DFT results

An interstitial carbon atom paired with a substitutional chlorine atom on the copper site in copper (Cu) (Fm-3m) (pair at 2.74 Å in a cell of 108 lattice sites, no bridging host atoms, 5 Cu in the first shell of C) was studied in RPBE on rescaled r²SCAN geometries (remark: not checked against measurements), where its binding energy (positive if they attract) equals -0.296 eV. Within RPBE on r²SCAN+rVV10 geometries, single Cr atom on unsupported graphene with a six-carbon hole (one ring) functionalized with F, one per rim atom on all 6 rim atoms (remark: the same calculation in r2SCAN+rVV10 missed its lab check; a lower state that displaces an atom of the sheet isn't counted) is found to have a binding energy (at its deepest site, against the free atom, positive if bound) of 0.04 eV and an energy relative to an adatom on the pristine sheet (at its deepest site) of -0.08 eV. one Pd atom on free-standing pristine monolayer 1H-MoS2, at 4% biaxial tension was studied in rev-vdW-DF2 on r²SCAN+rVV10 geometries (remark: the same calculation in r2SCAN+rVV10 missed its lab check), where its binding energy (at its deepest site, against the free atom, positive if bound) equals 2.57 eV and its energy relative to the free atom (at the transition state for passing through) equals 0.63 eV. Within r²SCAN, the Cu_Ir-C_i pair in iridium (Ir) (Fm-3m) (108-site supercell, pair separation 3.36 Å, 3 common host neighbors, C coordinated by 6 Ir) (remark: not checked against measurements) is found to have a binding energy (positive if they attract) of 0.246 eV. Within RPBE on r²SCAN+rVV10 geometries, a single Ti atom on free-standing graphene with a one-ring six-atom hole (remark: the same calculation in r2SCAN+rVV10 missed its lab check) is found to have a binding energy (at its deepest site, against the free atom, positive if bound) of 8.56 eV and an energy relative to an adatom on the pristine sheet (at its deepest site) of -7.43 eV. Within rev-vdW-DF2 on r²SCAN+rVV10 geometries, Pt adatom on suspended single-layer 1H-MoS2 with a single Re_Mo substitution (remark: the same calculation in r2SCAN+rVV10 missed its lab check; a lower state that displaces an atom of the sheet isn't counted) is found to have a binding energy (at its deepest site, against the free atom, positive if bound) of 3.14 eV and an energy relative to an adatom on the pristine sheet (at its deepest site) of -0.06 eV. Within RPBE on rescaled r²SCAN geometries, Cu on one Al site paired with S displaced from the center of a second, vacant Al site in aluminum (Al) (Fm-3m) (108-site supercell, pair separation 5.08 Å, lattice-site separation 4.88 Å, no common host neighbors, S coordinated by 3 Al) (remark: the same calculation in r2SCAN missed its lab check on indium's pairs in Cu and Ag; takes r2SCAN's k-mesh correction, which is too large for this functional; may include binding to the vacancy beside S; may not be converged with the k-mesh) is found to have a binding energy (positive if they attract) of 0.060 eV. Within rev-vdW-DF2 on r²SCAN+rVV10 geometries, a single Hf atom on free-standing graphene with a one-ring six-atom hole (remark: the same calculation in r2SCAN+rVV10 missed its lab check) is found to have a binding energy (at its deepest site, against the free atom, positive if bound) of 11.04 eV and an energy relative to an adatom on the pristine sheet (at its deepest site) of -9.42 eV. Within rev-vdW-DF2 on r²SCAN+rVV10 geometries, one Co atom on free-standing monolayer 1H-MoTe2 with one Te vacancy in the upper face (remark: the same calculation in r2SCAN+rVV10 missed its lab check) is found to have a binding energy (at its deepest site, against the free atom, positive if bound) of 4.49 eV, an energy relative to the free atom (at the transition state for passing through) of -1.61 eV, an energy relative to an adatom on the pristine sheet (at its deepest site) of -2.13 eV and an energy relative to an adatom on the pristine sheet (at the transition state for passing through) of 0.75 eV. Within RPBE on r²SCAN+rVV10 geometries, one Y atom on free-standing pristine monolayer 1T-SnS2 (remark: the same calculation in r2SCAN+rVV10 missed its lab check; may not be converged) is found to have a binding energy (at its deepest site, against the free atom, positive if bound) of 7.02 eV. one Ni atom on a free-standing graphene membrane from which one C atom has been removed was studied in HSE06+rVV10 on r²SCAN+rVV10 geometries (remark: the same calculation in r2SCAN+rVV10 missed its lab check), where its binding energy (at its deepest site, against the free atom, positive if bound) equals 5.88 eV, its energy relative to the free atom (at the transition state for passing through) equals -3.70 eV, its energy relative to an adatom on the pristine sheet (at its deepest site) equals -5.31 eV and its energy relative to an adatom on the pristine sheet (at the transition state for passing through) equals -3.14 eV. Within RPBE on r²SCAN+rVV10 geometries, single yttrium adatom on suspended monolayer MoTe2 (1H polytype) without defects (remark: the same calculation in r2SCAN+rVV10 missed its lab check) is found to have a binding energy (at its deepest site, against the free atom, positive if bound) of 2.20 eV and an energy relative to the free atom (at the transition state for passing through) of -0.12 eV.